Q: What does r2SCAN+rVV10//rev-vdW-DF2 give for the dissociation step *CH<sub>3</sub>NCH → *CH<sub>3</sub>N + *CH on the (110) facet of W (remark: not checked against measurements)?
A: The ΔE<sub>rxn</sub> (species adsorbed separately) is -1.36 eV.